Simulation summary

crystal	case	method	remark	result
adsorbed N2O on β-Ga2O3(010) after fluorination to 2.9 terminal plus 8.7 bridging F per nm²	coverage 0.73 per nm², intact	r2SCAN+rVV10	the surface is metastable, as it has a lower form	net Bader charge on the adsorbate 0.06 e; vacuum level shift on adsorption -0.38 eV
N2H4 adsorbed on Ru(0001) already carrying 6.9 Cl adatoms per square nanometre	1.02 nm² cell	rev-vdW-DF2	-	net Bader charge on the adsorbate 0.29 e; work function change on adsorption -0.49 eV; highest harmonic wavenumber of the adsorbate 3306 cm-1
HCl adsorbed on bare Si(111), with adatoms and rest atoms (2×2)	coverage 0.65 per nm², intact	r2SCAN+rVV10	at best metastable, as a reacted form is lower in r2SCAN+rVV10	net Bader charge on the adsorbate -0.20 e; vacuum level shift on adsorption 0.35 eV
CCHCHCC adsorbed on Cu(111)	-	rev-vdW-DF2	-	net Bader charge on the adsorbate -1.04 e; work function change on adsorption (one adsorbate per 0.9 nm²) -0.46 eV; highest harmonic wavenumber of the adsorbate 3055 cm-1
SiH3 adsorbed on Ni/Si-terminated NiSi(010) (axes b < a < c)	-	rev-vdW-DF2	a pose with a barely broken bond is lower; some starts fell apart, so it may be short-lived	net Bader charge on the adsorbate -0.05 e; work function change on adsorption (one adsorbate per 1.16 nm²) -0.11 eV; highest harmonic wavenumber of the adsorbate 2110 cm-1
SiMe2(NMe2)2 adsorbed on fluorinated monoclinic HfO2(001), with 7.6 bridging F per nm²	coverage 0.95 per nm², intact	r2SCAN+rVV10	one of several forms of this termination; the surface is metastable, as it has a lower form	net Bader charge on the adsorbate 0.15 e; vacuum level shift on adsorption -1.12 eV
SiH2(NHtBu)2 adsorbed on α-cristobalite SiO2(101) with 4.9 Si-CH3 per nm²	coverage 0.61 per nm², intact	r2SCAN+rVV10	-	net Bader charge on the adsorbate 0.02 e; vacuum level shift on adsorption -0.03 eV
Mo(NH2)(HI)(ads) on β-Mo2N(001) (Mo/N-term.)	-	rev-vdW-DF2	-	net Bader charge on the adsorbate -0.24 e; work function change on adsorption (one adsorbate per 1.08 nm²) -0.40 eV; highest harmonic wavenumber of the adsorbate 3402 cm-1
Mo(C6H6) adsorbed on Mo(110) already carrying 10.7 O adatoms per square nanometre	1.12 nm² cell	rev-vdW-DF2	the layer has a lower arrangement that the search missed	net Bader charge on the adsorbate 0.70 e; work function change on adsorption -1.35 eV; highest harmonic wavenumber of the adsorbate 3125 cm-1
cyclo[CCH2CH2CHCHCHCH2CH]/θ-CuAl2(001) (Al-terminated)	-	rev-vdW-DF2	-	net Bader charge on the adsorbate -2.58 e; work function change on adsorption (one adsorbate per 1.46 nm²) -0.04 eV; highest harmonic wavenumber of the adsorbate 3028 cm-1
CHCCHC adsorbed on Ir(111) already carrying 5.8 O adatoms per square nanometre	1.03 nm² cell	rev-vdW-DF2	-	net Bader charge on the adsorbate -0.51 e; work function change on adsorption -0.72 eV; highest harmonic wavenumber of the adsorbate 3067 cm-1
Ta(CH3C(CH2)CH3)F4 adsorbed on a (110)-oriented, aluminum-terminated Al3Ta substrate	-	rev-vdW-DF2	-	net Bader charge on the adsorbate -1.94 e; work function change on adsorption (one adsorbate per 1.4 nm²) 0.35 eV; highest harmonic wavenumber of the adsorbate 3038 cm-1
B2 adspecies on the Si termination of C54 TiSi2(111)	-	rev-vdW-DF2	-	net Bader charge on the adsorbate -2.14 e; work function change on adsorption (one adsorbate per 1.36 nm²) 0.08 eV; highest harmonic wavenumber of the adsorbate 858 cm-1
MeSH adsorbed on hydroxylated monoclinic ZrO2(-111), with 4.5 bridging OH per nm²	coverage 0.75 per nm², intact	r2SCAN+rVV10	at best metastable, as a reacted form is lower in r2SCAN+rVV10	net Bader charge on the adsorbate 0.04 e; vacuum level shift on adsorption -0.25 eV
Si-terminated Mo5Si3(110) slab carrying adsorbed Mo(CH3C(CH2)(CH3)N)	-	rev-vdW-DF2	-	net Bader charge on the adsorbate -0.50 e; work function change on adsorption (one adsorbate per 1.01 nm²) -0.54 eV; highest harmonic wavenumber of the adsorbate 3012 cm-1
Ta(CH3O)/TaSi2(10-12) (Si-terminated)	-	rev-vdW-DF2	-	net Bader charge on the adsorbate 0.76 e; work function change on adsorption (one adsorbate per 1.53 nm²) -0.61 eV; highest harmonic wavenumber of the adsorbate 3000 cm-1
adsorbed CH3CHCH on ε-TaN(10-11) (N termination)	-	rev-vdW-DF2	-	net Bader charge on the adsorbate -1.18 e; work function change on adsorption (one adsorbate per 1.12 nm²) -0.45 eV; highest harmonic wavenumber of the adsorbate 3051 cm-1
H2S adsorbed on bare Ag(111)	coverage 0.87 per nm², intact	r2SCAN+rVV10	-	net Bader charge on the adsorbate 0.09 e; work function change on adsorption -0.40 eV
HCl adsorbed on Rh(111) precovered with 7.9 CO per nm²	1.01 nm² cell	rev-vdW-DF2	-	net Bader charge on the adsorbate 0.12 e; work function change on adsorption -0.47 eV; highest harmonic wavenumber of the adsorbate 2102 cm-1
ScHCp2 adsorbed on Al/Sc-terminated Al3Sc(111)	-	rev-vdW-DF2	-	net Bader charge on the adsorbate -0.61 e; work function change on adsorption (one adsorbate per 2.03 nm²) -0.41 eV; highest harmonic wavenumber of the adsorbate 3140 cm-1
CH2/Mo3Si(110) (Si-terminated)	-	rev-vdW-DF2	-	net Bader charge on the adsorbate -0.96 e; work function change on adsorption (one adsorbate per 1.35 nm²) 0.02 eV; highest harmonic wavenumber of the adsorbate 3041 cm-1
CH3C(CH)NH2(ads) on NiAl(110) with Al/Ni termination	-	rev-vdW-DF2	-	net Bader charge on the adsorbate -1.00 e; work function change on adsorption (one adsorbate per 0.94 nm²) -1.07 eV; highest harmonic wavenumber of the adsorbate 3343 cm-1
AlF2 adsorbed on Pt(111)	-	rev-vdW-DF2	-	net Bader charge on the adsorbate 0.67 e; work function change on adsorption (one adsorbate per 1.29 nm²) 0.57 eV; highest harmonic wavenumber of the adsorbate 836 cm-1
β-Si3N4(0001) surface bearing 6.0 NH2 and 6.0 NH per nm², with adsorbed SiCl4	coverage 0.67 per nm², intact	r2SCAN+rVV10	-	net Bader charge on the adsorbate -0.06 e; vacuum level shift on adsorption 1.32 eV
adsorbed CH2CHCHC on silicon-terminated MoSi2(10-11) (hexagonal polymorph)	-	rev-vdW-DF2	-	net Bader charge on the adsorbate -2.24 e; work function change on adsorption (one adsorbate per 1.07 nm²) -0.54 eV; highest harmonic wavenumber of the adsorbate 3058 cm-1
SiMe4 adsorbed on a free monolayer of MoS2, with one top S in 16 missing	coverage 0.72 per nm², intact	r2SCAN+rVV10	-	net Bader charge on the adsorbate -0.01 e; vacuum level shift on adsorption -0.05 eV
InMe3 adsorbed on fluorinated bixbyite In2O3(111), with 10.1 F per nm²	coverage 0.56 per nm², intact	r2SCAN+rVV10	partly dissociated, with a bond stretched by over 18%; the gap nearly closes, so it's sensitive to the cell and method; one of several forms of this termination; at best metastable, as a reacted form is lower in r2SCAN+rVV10	net Bader charge on the adsorbate 0.85 e; vacuum level shift on adsorption -1.37 eV; magnitude of the adsorbate's Hirshfeld spin moment 0.98 μB
CH2CHCH2 adsorbed on Si-terminated NiSi2(111)	-	rev-vdW-DF2	-	net Bader charge on the adsorbate -1.62 e; work function change on adsorption (one adsorbate per 1.15 nm²) -0.35 eV; highest harmonic wavenumber of the adsorbate 2969 cm-1
tBuNH2 adsorbed on bare RuAl(110)	coverage 1.00 per nm², intact	r2SCAN+rVV10	-	net Bader charge on the adsorbate 0.09 e; work function change on adsorption -1.23 eV
CoCp2 adsorbed on TiN(111), with a full layer of O in the places of the next N	coverage 1.08 per nm², intact	r2SCAN+rVV10	an idealized termination	net Bader charge on the adsorbate 0.73 e; work function change on adsorption -3.23 eV; magnitude of the adsorbate's Hirshfeld spin moment 0.22 μB
SiH4 adsorbed on Ge(100)-(2×1), with one Cl on each dimer atom	coverage 0.78 per nm², intact	r2SCAN+rVV10	-	net Bader charge on the adsorbate 0.01 e; vacuum level shift on adsorption 0.00 eV